freestanding (101)-oriented tetragonal Hf₀.₅Zr₀.₅O₂ (P42/nmc) thin film with a thickness of 6 cation layers, indexed on a 3.6 × 3.6 × 5.2 Å cell, Hf and Zr in alternate planes, with 2 H2O taken up on each face, doped with 1 Si for Hf per 45 Å² cell, dopants in the middle layers | r2SCAN+rVV10 (remark: not checked against measurements) | Si dopant formation energy with α-cristobalite as the source and m-HfO₂ as the sink: 0.850 eV per Si